Computed values

Q: What does DFT (r2SCAN) give for an O atom (bonded to 1 In, 1 Ga and 1 Zn; 3.24 Å from the defect) at interstitial H (charge -1; as a hydroxyl; nearest metals Zn at 2.5 Å, Ga at 2.6 Å, Ga at 2.6 Å, Zn at 2.7 Å and In at 3.0 Å) in amorphous InGaZnO4 (remark: not checked against measurements; a learned potential made the glass; it may ionize in a larger cell; metals trap two of the electrons, and in HSE06 such forms are almost never as stable as charge +1; includes a lasting rearrangement of the glass; without the cell's charged background, about 0.2 eV higher per unit of positive charge; with the core hole its sign may differ)?
A: The initial-state O 1s binding-energy shift (relative to its element's mean in the defect-free film) is -0.42 eV and the initial-state O 1s binding-energy shift (relative to the same atom without the defect) is -0.15 eV.

Task: estimate the r²SCAN+rVV10 result for the band of the O-H stretch of OH bonded to Ge (2 modes per cell) at the reacting site after the step O-H* + MoO2Cl2 → O-MoO2Cl* + HCl on OH/H-terminated Ge(100)-(2×1) (one of each per dimer, all OH on the same side of the dimer row) (computational cell 1.3 nm² in area) (remark: the product may have lower forms).
Answer: harmonic wavenumber (intensity-weighted mean) 3767 cm-1, anharmonic wavenumber (Morse estimate) 3578 cm-1 and harmonic wavenumber with D in place of H 2742 cm-1

Q: What does binary-encounter-Bethe (BEB) theory on Hartree-Fock orbitals with an ωB97M-V threshold give for gaseous [GaI3]2 (name: gallium triiodide dimer) (remark: not checked against measurements)?
A: The total electron-impact ionization cross section at 70 eV is 33.7 Å², the total electron-impact ionization cross section at 100 eV is 31.1 Å², the total electron-impact ionization cross section at 200 eV is 23.0 Å², the total electron-impact ionization cross section at 500 eV is 13.1 Å² and the total electron-impact ionization cross section at 1000 eV is 7.90 Å².

Task: estimate the ωB97M-V/SMD//B3LYP-D4 result for the aqueous reaction of water with the SiGe model cluster Ge(OH)₂F-SiH₃ that breaks the Ge–Si bond (in neat water with 3 additional explicit waters, associative route) (remark: this method missed its lab check).
Answer: electronic energy of the product complex relative to the separated reactants -32.0 kJ/mol

Q: What does HSE06 (partly with r²SCAN force constants) + T-matrix and Boltzmann transport give for Cd incorporated on the Ga sublattice (CdGa) in hexagonal GaN (charge state -1, free-carrier scattering neglected, defect concentration 1 × 10²⁰ cm⁻³, T = 300 K, RTA) (remark: the same calculation in r2SCAN missed its lab check on dopants that give free carriers; the defect's scattering is probably a little low)?
A: The phonon frequency (below which 50% of the heat is carried) is 2.0 THz and the phonon mean free path (below which 50% of the heat is carried) is 840 nm.

Task: estimate the HISS result for Ca incorporated on the Al sublattice (CaAl) in 2H-AlN (net spin moment: 1 μB for charge 0, 0 μB for charge -1) (remark: such values missed their lab check).
Answer: vertical emission energy if radiative (electron capture at charge 0) 4.21 eV, vertical photoionization energy (electron release from charge -1) 6.05 eV, vertical emission energy if radiative (hole capture at charge -1) 0.57 eV and vertical photoionization energy (hole release from charge 0) 2.40 eV

Q: What does harmonic transition-state theory on optB88-vdW//rev-vdW-DF2 give for the reaction CH3C(C)O* → CH3CC* + O* on Ru/Si-terminated CsCl-type RuSi(110) (remark: the same calculation in rev-vdW-DF2 missed its lab check on barriers; the barrier may be far too high, as the path may not begin at the reactant's lowest pose)?
A: The log10 of the forward rate constant in s⁻¹ (200 °C) is 4.3, the log10 of the forward rate constant in s⁻¹ (300 °C) is 5.9, the log10 of the forward rate constant in s⁻¹ (400 °C) is 7.0 and the log10 of the backward rate constant in s⁻¹ (300 °C, per site at unit coverages) is 5.7.

Task: estimate the r²SCAN+rVV10 result for the etch step (*O)3Si(OH) + H2O(g) → (*O)2Si(OH)2 + *OH (H2O breaking the Si-O back bond) on OH-terminated a-SiO₂, 4.1 OH/nm² (site with one Si atom initially bonded to four O atoms (1.60, 1.63, 1.64, 1.64 Å), 1.45 nm² surface cell) (remark: one patch of a glass that a learned potential made; one site of one small amorphous model; the surface is metastable, as it has a lower form).
Answer: length of the new Si-O bond in the product 1.62 Å and length of the new O-H bond in the product 0.97 Å

Task: estimate the r²SCAN with HSE06 band edges result for an interstitial Ar atom (Arᵢ) in ferroelectric LiO₃Ta (R3c) (remark: the carriers may be the host's own; a lower state may be missing; the guest may have taken a host atom's site; the host's gap is unsure; the carriers probably lie mostly on the host's atoms).
Answer: transition level above valence band (+3/+2) 1.42 eV, transition level below conduction band (+3/+2) 4.02 eV, transition level above valence band (+2/0) 1.69 eV and transition level below conduction band (+2/0) 3.75 eV

Q: What does PBEsol on r²SCAN geometries give for an extra zinc atom in a borosilicate glass with four B to 15 Si atoms (Fermi energy at midgap) (remark: not checked against measurements; the glass is a bond-switching model; no lower charge was tried)?
A: The most stable charge state is 0.00 e.

Task: estimate the transition-state theory on rev-vdW-DF2//r²SCAN+rVV10 (no better than guessing on published processes) result for the initial uptake of Si2Cl6 after the inhibitor (dimethylamino)trimethylsilane (100 Pa; a full layer wherever it stays) on Si(100)-(2×1), with one H on each dimer atom versus methylated amorphous SiO2 (a model of SiOCH), with 2.8 Si-CH3 and 1.4 OH per nm² (under 10 Pa of precursor) (remark: this method missed its lab check on sticking probabilities; first steps on ideal surfaces, not a film's selectivity; one patch of a glass that a learned potential made; the limits are for a further step that takes 1 s or no time; the slab may have a lower form; this approach missed its lab check on selectivity; uptake on SiOCH may be too low).
Answer: lower limit of log10 of the uptake rate on H-terminated Si over that on SiOCH (250 °C) -2.4, lower limit of log10 of the uptake rate on H-terminated Si over that on SiOCH (400 °C) -1.6, lower limit of log10 of the uptake rate on H-terminated Si over that on SiOCH (550 °C) -1.1, upper limit of log10 of the uptake rate on H-terminated Si over that on SiOCH (250 °C) 0.7, upper limit of log10 of the uptake rate on H-terminated Si over that on SiOCH (400 °C) 0.8 and upper limit of log10 of the uptake rate on H-terminated Si over that on SiOCH (550 °C) 0.8

Q: What does ωB97M-V//ωB97X-D3(BJ) give for the reactant complex of the gas-phase ligand exchange MoO2Cl2 + SiH3N(CH3)2 → MoO2(N(CH3)2)Cl + SiH3Cl (multiplicity: singlet) (remark: not checked against measurements)?
A: The enthalpy at 298 K relative to the separated reactants is -62.9 kJ/mol.

Q: What does DFT (r2SCAN) give for an Ru atom dissolved interstitially in amorphous WSi₂ (relaxed from the largest voids, site-averaged) (remark: a learned potential made the glass)?
A: The Bader charge of Ru (at rest) is -0.86 e, the Bader volume of Ru (at rest) is 16.8 Å³, the magnetic moment of Ru (at rest) is 0.0 μB and the distance from Ru to its nearest atom (at rest) is 2.37 Å.

Task: estimate the DFT (r2SCAN) result for S in place of Si at the B20 CoSi(001) ∥ O-terminated α-quartz SiO₂(0001) coincidence interface (solute occupying an Si site 1.0 Å from the interface plane, one per 1.54 nm², surface cells matched 8:7, rotated by 0°, SiO₂ strained 2.9% and 1.8%) (remark: not checked against measurements; an idealized interface, with no sites tried inside the SiO2; the partner has distorted; the host has moments that may be an artifact; the interface was relaxed in a higher electronic state).
Answer: segregation energy from a substitutional site in bulk CoSi (negative if bound) -1.82 eV

Q: What does DFT (PBEsol) give for In 3-atom cluster supported on TiN(111) with a complete O layer occupying the next layer of N sites (not reacted with the substrate) (remark: the same calculation in r2SCAN+rVV10 missed its lab check; an idealized termination)?
A: The energy of the heaped or upright form less the flat-lying form is 1.06 eV.

Task: estimate the harmonic transition-state theory on optB88-vdW//rev-vdW-DF2 result for the elementary step SiFCH₃* + * → SiCH₃* + F* on tetragonal MoSi₂(112) with Si termination (remark: the same calculation in rev-vdW-DF2 missed its lab check on barriers).
Answer: log10 of the forward rate constant in s⁻¹ (200 °C) 5.2, log10 of the forward rate constant in s⁻¹ (300 °C) 6.5 and log10 of the forward rate constant in s⁻¹ (400 °C) 7.4